- tetragonal MgSc5Ir4 (space group P4/mmm), (110) facet, 6.6 Å thick film: optB88-vdW workfunction 4.10 eV
- Mg2PdAl (space group P63/mmc), (0001) surface, 4.3 Å film: r2SCAN+SOC (remark: doubtful) workfunction 2.60 eV
- monoclinic Fe2Co2Al7 (space group C2/m), (010) facet, 3.7 Å thick film: HSE06 (remark: doubtful) workfunction 4.29 eV
- orthorhombic Ti3GaO (space group Cmcm), (110) facet, 8.9 Å thick film: HSE06 workfunction 3.55 eV
- orthorhombic Ca6Pt5Ag (space group Cmmm), (010) facet, 14.6 Å thick film: r2SCAN (remark: doubtful) workfunction 2.89 eV
- tetragonal LaRhBN (space group P4/nmm), (001) facet, 14.9 Å thick film: r2SCAN workfunction 1.74 eV
- trigonal CrFe3Sb4 (space group P-3m1), (10-10) facet, 3.4 Å thick film: HSE06 workfunction 4.47 eV
- La5PtZn4 (space group P4/mmm), (110) surface, 10.4 Å film: PBEsol workfunction 2.90 eV